Computed values

CaLaRu2Sn2 [P4mm], +1.5% biaxial strain in the (001) plane by r2SCAN+SOC -> atomic volume 25.0 Å^3/atom
CsRbInBr$_{5}$ [Pmmm, No. 47] by HSE -> calculated energy band gap 3.01 eV
Sr$_{2}$PtZnN [P4/mmm, No. 123] by GGA-PBEsol -> density of states within about 0.2 eV of the Fermi energy 0.638 states/eV per atom, G$_{VRH}$ 32.73 GPa, isotropic Young's modulus in the Voigt–Reuss–Hill (VRH) scheme 84.35 GPa, elastic constant C$_{11}$ 102.3 GPa, elastic constant C$_{12}$ 14.13 GPa, elastic constant C$_{13}$ 46.05 GPa
TiNbZn$_{2}$ [P4/mmm, No. 123], uniaxial strain ∥ [100]: -2% by SCAN -> density of states within about 0.2 eV of the Fermi energy 0.610 states/eV per atom, average Fermi velocity 4.280 10⁵ m/s
Mg6IrRh2Cu3 [C2/m], at 6 GPa by r²SCAN -> density of states within about 0.4 eV of the Fermi energy 0.306 states/eV per atom
Hf$_{2}$H$_{4}$SeS$_{3}$ [Cm, No. 8] by r2SCAN+D3(BJ)-ATM -> atomic volume 20.0 Å^3/atom
Ba$_{2}$BeN$_{2}$ [I4/mmm, No. 139] by HSE -> lattice parameter a 4.091 Å, unit-cell edge length c 12.12 Å, D$_{calc}$ 5.102 g cm⁻³, ⟨d$_{NN}$⟩ 2.001 Å, mean nearest-neighbour (NN) distance of barium for a coordination number of 5 2.864 Å
TiAs [P63/mmc], +3% uniaxial strain along [11-20] by r²SCAN -> strain averaged over the two transverse directions -0.799 %
Ca$_{2}$IrRhN$_{2}$ [Pmmm, No. 47] by r²SCAN -> density of states within about 0.2 eV of the Fermi energy 0.383 states/eV per atom
Mg$_{2}$Zn$_{3}$SeTe$_{4}$ [R3m, No. 160] by HISS -> calculated energy band gap 2.56 eV
MgZnS$_{2}$ [P3m1, No. 156], P = 8 GPa by GGA-PBEsol -> atomic volume 18.9 Å^3/atom
CsLiI$_{2}$ [P4/nmm, No. 129], uniaxial strain ∥ [001]: -3% by r²SCAN -> atomic volume 41.1 Å^3/atom
PbCdSn$_{2}$Se$_{4}$ [P2/m, No. 10], -0.8% equibiaxial strain in (001) by r²SCAN -> longest Cd–X distance (X = first-shell neighbor) 2.917 Å, ε$_{⊥}$ (normal to the (001) plane) 0.851 %
B2 RhIn by WC -> density of states within about 0.2 eV of the Fermi energy 0.630 states/eV per atom, average Fermi velocity 3.941 10⁵ m/s
Ir$_{2}$CuAl [P4mm, No. 99] by r²SCAN -> density of states within about 0.2 eV of the Fermi energy 0.733 states/eV per atom, average Fermi velocity 3.569 10⁵ m/s, direction-averaged ω$_{p}$ 5.114 eV, bare in-plane plasma frequency ω$_{p}$,ab 5.924 eV, c-axis Drude plasma frequency 2.877 eV, bulk resistivity × MFP, directional mean 9.061 10⁻¹⁶ Ω m²
ruthenium diselenide [C2/m, No. 12] by HSE06+D3(BJ) (remark: doubtful: the gap is so narrow that the bands may be crossed or inverted) -> calculated minimum vertical band gap 0.422 eV
GaBAs$_{2}$ [R3m, No. 160], P = 7.5 GPa by r²SCAN -> min. optical phonon freq. at Γ (imag. as negative) 82.26 1/cm
HfZrS$_{2}$Te$_{2}$ [Cm, No. 8], -1% equibiaxial strain in (100) by r2SCAN+D3(BJ) -> min. optical phonon freq. at Γ (imag. as negative) 64.92 1/cm
Pb$_{2}$Hg$_{3}$Te$_{5}$ [I-4m2, No. 119] by r2SCAN0 -> calculated energy band gap 1.43 eV
Cd$_{3}$Pt$_{4}$Ag [I4/mmm, No. 139] by HSE12 -> atomic volume 16.8 Å^3/atom
CoMo [Pm-3m, No. 221] by r²SCAN (remark: not the ground state) -> magnetization M 1.24 Bohr magnetons per atom
KTlCu$_{4}$Nb$_{2}$S$_{8}$ [Pm, No. 6], +1% equibiaxial strain in (100) by MACE-MPA-0 (machine-learned potential) -> strain-induced change in total energy 0.642 meV atom⁻¹, average in-plane stress (σ$_{xx}$ + σ$_{yy}$)/2 (tensile > 0) 0.405 GPa
Ga$_{4}$InAl$_{2}$N$_{7}$ [R3m, No. 160] by GGA-PBEsol -> total (electronic + ionic) dielectric constant 39.7
CsK$_{2}$InCl$_{6}$ [R3, No. 146] by GGA-PBEsol (remark: without LO-TO splitting) -> highest Γ-point phonon frequency 261 1/cm